Calculated properties

vanadium gallium sulfide V4GaS8 [F-43m], +2.4% strain along the [001] axis, no transverse cell relaxation by DFT (PBE) → nearest-neighbor distance averaged over all atoms 2.313 Å, minimum first-shell coordination distance d_min of S 2.308 Å, first-shell S bond distance (max.) 2.587 Å
yttrium scandium aluminum nitride YSc2Al3N6 [Cm] by DFT (PBEsol) → formation energy per atom -1.39 eV atom⁻¹